Calculated properties

KZnP (P63/mmc) was studied in G0W0 with the Wannier-Mott model (from r2SCAN) (remark: with the Wannier-Mott model standing in for that equation), where its calculated optical gap by G0W0 and the Bethe-Salpeter equation equals 1.85 eV.
CoTiVS4 (P-1) was studied in DFT-r2SCAN, where its volume equals 16 Å³/atom.
IrSiS (P21/c) was studied in DFT-r2SCAN, where its volume equals 16 Å³/atom.
L21 Pd2TiIn was studied in DFT-r2SCAN, where its calculated band gap equals 0.0 eV.
U3Rh2PtZn3 (P-62m) was studied in DFT-r2SCAN, where its volume equals 19 Å³/atom.
La2Ni2InH5 (P4/mbm) was studied in DFT-r2SCAN, where its volume equals 13 Å³/atom.
Within DFT-r2SCAN, Pt2CuCd (P4/mmm) is found to have a net magnetic moment of 0.0 μB/atom.
Sr8Fe2As2O7 (R-3m) was studied in DFT-r2SCAN, where its net magnetic moment equals 0.0 μB/atom.
Within r2SCAN+U+rVV10, RbVF3 (Pm-3m) is found to have a largest atomic moment of 2.27 μB, a magnetisation of 0.00 T and a lead of parallel spins over the best other order of -35 meV per magnetic atom.
NaCaC2N (Pm) was studied in DFT-r2SCAN, where its calculated least direct gap equals 2.80 eV.
W3BP2 (P-62m) was studied in DFT-PBE, where its density equals 12.75 g/cm³, its energy above competing phases equals 19 meV/atom, its cohesive energy equals 6.78 eV/atom and its states at Fermi level equals 0.35 per eV per atom.
Within r2SCAN+D4, Ga2Se2S (Imm2) is found to have a formation energy of -0.7 eV/atom.
Within PBE0, Be2ThF8 (I-4) is found to have a net magnetic moment of 0.0 μB/atom.
Within DFT-r2SCAN, AgCuF3 (P-1) is found to have a largest atomic moment of 0.74 μB, a magnetisation of 0.00 T and a lead of parallel spins over the best other order of -29 meV per magnetic atom.
Within DFT-PBE, Y2Os3Ir (P63/mmc) is found to have a formation energy of -0.4 eV/atom.
Within r2SCAN with independent particles and HSE06's gap, CaCdB2O5 (Pc) (gap: HSE06, wavelength: 589, thickness: 500) is found to have an electronic permittivity by independent particles of 2.96.
Ba3Ge2N2 (P21/m) was studied in DFT-PBE, where its net magnetic moment equals 0.0 μB/atom.
TlAg2O3 (C2/m) was studied in DFT-r2SCAN, where its formation energy equals -0.4 eV/atom.
Zr2PTe2 (R-3m) was studied in r2SCAN+rVV10, where its formation energy equals -1.3 eV/atom.
Within DFT-r2SCAN, CeRu3Si2 (P6/mmm) is found to have a density of 8.56 g/cm³, an energy above competing phases of 96 meV/atom, a cohesive energy of 6.06 eV/atom and a states at Fermi level of 0.78 per eV per atom.
Tl2HfS3 (C2/m) was studied in DFT-r2SCAN, where its formation energy equals -1.2 eV/atom.
CsTaSe5 (P21) was studied in r2SCAN+rVV10, where its volume equals 31 Å³/atom.
Fe2O3·H2O (P2/c) was studied in r2SCAN+U+rVV10, where its net magnetic moment equals 0.0 μB/atom.
Within DFT-r2SCAN, LiAlSeBr2 (Cc) is found to have a net magnetic moment of 0.0 μB/atom.